When an O atom (bonded to 1 In and 2 Zn; 3.91 Å from the defect) at an O vacancy holding one H (charge -1; as H on metal; the missing O was bonded to 1 In, 1 Ga and 1 Zn; nearest metals Ga at 1.5 Å, Zn at 1.9 Å, In at 2.0 Å, Zn at 3.4 Å and Zn at 3.7 Å) in amorphous multicomponent oxide with In, Ga and Zn cations in a mole ratio of 2:1:2 is calculated with r²SCAN (remark: not checked against measurements; a learned potential made the glass; it may ionize in a larger cell; metals trap two of the electrons, and in HSE06 such forms are almost never as stable as charge +1; without the cell's charged background, about 0.2 eV higher per unit of positive charge; with the core hole its sign may differ), the initial-state O 1s binding-energy shift (relative to its element's mean in the defect-free film) is -0.43 eV and the initial-state O 1s binding-energy shift (relative to the same atom without the defect) is 0.01 eV.
When one Re atom on free-standing monolayer 1T-PtSe2 with two Se vacancies, one in each face and as close as they can be is calculated with HSE06+rVV10 on r2SCAN+rVV10 geometries (remark: the same calculation in r2SCAN+rVV10 missed its lab check; a lower state that displaces an atom of the sheet isn't counted), the binding energy (at its deepest site, against the free atom, positive if bound) is 5.38 eV.
We ran r2SCAN+rVV10 on the band of the Si-O stretch of OH bonded to Si (mixed with the bend of OH bonded to Si; motion of the slab's own bonds; 9 modes per cell) at the reacting site after the step O-H* + HfCl4 → O-HfCl3* + HCl on 4H-SiC(0001) surface with each topmost Si atom terminated by one OH group (simulation cell of 1.0 nm²) (remark: an idealized termination; the product may have lower forms) and found that its mean length of the stretching bonds is 1.645 Å, its Cartesian force constant between the bond's two atoms (along the bond) is 24.6 eV/Å² and its share of the named motion in the band is 70 %.
We ran r2SCAN with semicore states on a Ga atom (bonded to 5 O at 1.87 to 2.04 Å) in amorphous Ga2O3 (defect-free, quenched sample 8) (remark: such values missed their lab check; a learned potential made the glass; the sign means little, as η is near 1) and found that its quadrupole coupling C_Q of ⁷¹Ga is 9.1 MHz.
When Ir substituting for Al at the coincidence interface of IrAl(110) with O-terminated α-quartz SiO2(0001) (one antisite atom per 1.27 nm², matched at 10:6 surface cells, rotated by 0°, SiO2 strained by 1.4% and -0.6%) is calculated with r²SCAN (remark: not checked against measurements; an idealized interface, with no sites tried inside the SiO2; the partner has distorted; the host has moments that may be an artifact), the segregation energy from a substitutional site in bulk IrAl (negative if bound) (most stable site) is -0.97 eV.
When Ta substituting for Co at the coincidence interface of Si-terminated CoSi2(111) with Ta-terminated WC-type TaN(0001) (substituting on the most open Co site, one solute atom per 0.86 nm², matched at 7:12 surface cells, rotated by 10.9°, TaN strained by -2.2% and -2.2%) is calculated with r²SCAN (remark: not checked against measurements; an idealized interface, with no sites tried inside the TaN), the segregation energy from its most stable form, off the lattice sites beside an empty Co site, in bulk CoSi2 (negative if bound) is -1.40 eV.
When the ligand transfer F* + SiCl4 → Cl* + SiFCl3, which hands Cl to a top Sc atom (originally bonded to 5 F) on ScF₃(100), fivefold site (cell area 1.62 nm²) is calculated with HSE06-D3(BJ)//r2SCAN+rVV10 (remark: r2SCAN+rVV10 missed its lab check on barriers; a more strongly bound state lies off this path), the overall barrier (largest rise from any state to a later one, desorption included) is 0.39 eV.
We ran r2SCAN ΔSCF on the O atom (of those within 4 Å) whose 1s level changes most at an O vacancy holding one H (charge +1) in amorphous GaZnO_x (Ga/Zn = 2/1) (remark: not checked against measurements; a learned potential made the glass; without the cell's charged background, about 0.2 eV higher per unit of positive charge; some sites include a lasting rearrangement of the glass) and found that its core-level O 1s binding-energy shift (relative to its element's mean in the defect-free film, mean over the 4 sites where it's bonded to 1 Ga and 2 Zn) is -0.21 eV.
When extra In atom at an interstitial site near the amorphous Al₂O₃/amorphous InGaZn₄O₇ interface (1.6 Å into amorphous InGaZn₄O₇ from interface 2, bonded to 5 O at charge +3 and to 4 O + 1 Zn at charge +1) is calculated with TASK (remark: one site in one model; includes a wider rearrangement of the stack; the defect moves or rebonds away from this site; not converged with the cell's size; its depth differs with its charge; the same calculation in HSE06 missed its lab check), the effective correlation energy U (charge +2) is -0.88 eV.
We ran transition-state theory on r2SCAN+rVV10 on the etch step (*GeH)(*Si)2Si(OH) + HF(g) + HF(g) → (*Si)2SiF(OH) + *GeH2 + HF(g) (HF breaking the Si-Ge dimer bond, with a second HF as the proton's relay) on Si₀.₅Ge₀.₅(100) surface with OH on the Si atom and H on the Ge atom of every dimer, on alternating sides of the dimer row (central Si, starting bonds to O/Si/Si/Ge = 1.66/2.35/2.36/2.47 Å, dissociation of the 2.47 Å bond, 1.22 nm² per cell) (remark: this method missed its lab check on barriers; a higher saddle may lie on the way; one random arrangement of the alloy) and found that its log10 of the rate constant of crossing the barrier in s⁻¹ (from the adsorbed state, 25 °C) is -11.4, its log10 of the rate constant of crossing the barrier in s⁻¹ (from the adsorbed state, 250 °C) is -1.1 and its log10 of the rate constant of crossing the barrier in s⁻¹ (from the adsorbed state, 600 °C) is 4.4.
When an O atom (neighbours In at 2.16 Å (which has 6 O), In at 2.19 Å (6 O), In at 2.20 Å (6 O), In at 2.39 Å (5 O)) in amorphous InZnO_x (In/Zn = 2/1) (pristine structure from quench run 5, 1 eV line broadening, absolute energy scale set by the measured peak of ZnO) is calculated with LAK with a full core hole on r2SCAN geometries (remark: such values missed their lab check; a learned potential made the glass), the onset of the O K-edge absorption (where the cross-section reaches 0.25 Mb) is 531.02 eV, the centroid of the O K-edge absorption (over 528 to 548 eV) is 538.15 eV, the peak energy of the O K-edge absorption (1st of 3 peaks) is 532.6 eV, the peak energy of the O K-edge absorption (2nd of 3 peaks) is 537.3 eV and the peak energy of the O K-edge absorption (3rd of 3 peaks) is 541.9 eV.
We ran HSE06 on r2SCAN+rVV10 geometries on Hf₀.₇₅Zr₀.₂₅O₂:Si (Pca2₁, Si on 3.12% of cation sites) (unstressed, one Hf₂₃Zr₈SiO₆₄ SQS, uniform polarization inversion, SA-type oxygen displacement across the cation planes, Pbcm structure on the path) (remark: not checked against measurements) and found that its switching barrier is 199.9 meV per formula unit.
When the reaction Ru(chd)(CO)3* → Ru(CO)3* + chd* on Al-terminated RuAl(100) precovered with 1.2 chd per nm² (1.61 nm² cell, chd: 1,3-cyclohexadiene) is calculated with harmonic transition-state theory on rev-vdW-DF2 (remark: this method missed its lab check on clean surfaces' barriers; a lower path may have been missed; any barrier to entering the layer is left out; DFT didn't follow the whole path; may be too fast, as any rise to the separated fragments isn't counted), the log10 of the reaction probability per collision from the gas (300 °C, if the layer doesn't block it) is -0.2.
We ran RPBE on rescaled r2SCAN geometries on a free-standing [10-10] nanowire (d = 1.03 nm) of Pt₂Al₃ (space group P-3m1) (modeled as a periodic Al₂₂Pt₁₆ cell of 38 atoms) and found that its density of states at the Fermi level is 0.322 states/(eV atom).
When an O atom (bonded to 3 In and 1 Zn; to 2 In and 1 Zn without the defect; 2.82 Å from the defect) at an O vacancy holding two H (charge +2; as one H on metal and a hydroxyl; the missing O was bonded to 2 In and 2 Zn; nearest metals In at 1.9 Å, Zn at 2.1 Å, Zn at 2.2 Å, In at 2.6 Å and Zn at 3.7 Å) in amorphous multicomponent oxide with In, Ga and Zn cations in a mole ratio of 5:1:3 is calculated with LAK on r2SCAN geometries (remark: such values missed their lab check; a learned potential made the glass; the sign means little, as η is near 1), the quadrupole coupling C_Q of ¹⁷O is 2.25 MHz.
We ran LC-ωPBE-D3(BJ)/SMD//B3LYP-D4 on the aqueous cleavage of the Si-O bond of Si(NH2)(OH)2-OSiH3 (a cluster model of silicon oxynitride) by HO2⁻ (keeping its O-O bond) (3 additional explicit H₂O, etchant at 1 mol L⁻¹, associative reaction path) (remark: this method missed its lab check) and found that its Gibbs energy of the reactant complex relative to the separated reactants (25 °C) is -1.1 kJ/mol, its Gibbs energy of the first transition state relative to the separated reactants (Si-O forms and H transfer, 25 °C) is 44.2 kJ/mol, its Gibbs energy of the first intermediate relative to the separated reactants (adduct, 25 °C) is 7.5 kJ/mol, its Gibbs energy of the second transition state relative to the separated reactants (H transfer, 25 °C) is 21.7 kJ/mol, its Gibbs energy of the second intermediate relative to the separated reactants (adduct, 25 °C) is -0.7 kJ/mol and its Gibbs energy of the third transition state relative to the separated reactants (Si-O forms, 25 °C) is 34.6 kJ/mol.
When O-site F in amorphous Ga-Zn mixed oxide ([Ga]:[Zn] = 1:1) (site: O, original coordination: 2 Ga (1.85, 1.89 Å) + 2 Zn (2.12, 2.25 Å), Fermi level: CBM, reference states: ½F₂ and ½O₂) is calculated with HSE06 (remark: a learned potential made the glass; not checked against measurements; one site in one model), the formation energy (charge +1) is -0.06 eV and the formation energy (charge -1) is 0.37 eV.
When a Si atom (in C5H16NSi2; bonded to N and 2 C, and to N of the surface) of reacted SiMe3(NHSiMe3) (split into C5H16NSi2 (on Al and N) and CH3 (on Al)) on clean AlN(10-10) surface (adsorbed at a surface density of 0.59 × 10¹⁴ per cm²) is calculated with r2SCAN ΔSCF on r2SCAN+rVV10 geometries (remark: its lab check passed, but had no case like this; other products may be lower), the core-level Si 2p3/2 binding energy (from the vacuum level of the adsorbate-free surface, calibrated to one measured line) is 106.26 eV.
We ran HISS on Zn on Hf's site near the interface of amorphous HfO2 on amorphous In3GaZn2O8 (0.9 Å into the amorphous HfO2 from interface 2, at a site bonded to 8 O) (remark: one site in one model; a metastable level in HSE06; includes a wider rearrangement of the stack; involves a charge at which the stack's own anions bond to each other; not converged with the cell's size; the same calculation in HSE06 missed its lab check) and found that its transition level above valence band of amorphous In3GaZn2O8 (+2/+1) is 1.50 eV.
We ran r²SCAN on Mn(Ta) in anosovite-type tantalum(V) nitride (8f site, 6-fold N coordination, ⟨d⟩ = 2.09 Å) and found that its unpaired electrons (charge +1) is 1 and its local moment on the Mn atom (charge +1, in its PAW sphere) is 1.71 μB.
We ran PBE0-D3(BJ) on r2SCAN+rVV10 geometries on the reaction Si-Si + HBr → Si-Br + H-Si of one molecule with one Si-Si bond in amorphous Si:H at 10 at.% H concentration (cell composition H₁₂Si₁₀₈) (average of 3 typical bonds) (remark: the same calculation in r2SCAN+rVV10 missed its lab check on reaction energies; a learned potential made the glass; some cells of the glass have a lower form; many such bonds gave no path; at some sites the attacked bond doesn't fully break) and found that its reaction energy (from the free gas and the empty glass, negative if favourable) is 1.28 eV.
We ran PBEsol on wurtzite AlN with Ca on 8.33% of the cation sites and Zr on 8.33% of the cation sites ((0001) film at -3% biaxial strain, one quasi-random Al40Ca4Zr4N48 cell, lowest unconstrained path found for polarization reversal in 48 formula units) (remark: not checked against measurements) and found that its switching barrier is 74.8 meV per formula unit.
We ran rev-vdW-DF2//r2SCAN+rVV10 on the reaction NH2* → NH* + H* (decomposition of an adsorbed fragment; the group's H moves to a surface N atom that is three or more bonds from its site, and its N atom bonds to a surface In atom that is two bonds from its site) at two bonded surface atoms (In-NH2 and N-H) on otherwise uncovered (10-10) surface of InN (surface supercell of 1.61 nm²) (remark: r2SCAN+rVV10 missed its lab check on barriers; the surface rearranged as it relaxed) and found that its activation barrier is 1.33 eV and its reverse barrier is 1.18 eV.
We ran r²SCAN on Er(Ga) in ordered Ga₀.₂₅Al₀.₇₅P (space group P-43m) (alloy with an ordered atomic arrangement) and found that its distance from the Er atom to its nearest neighbour, P (charge 0) is 2.63 Å and its displacement of the Er atom from the lattice site (charge 0) is 0.02 Å.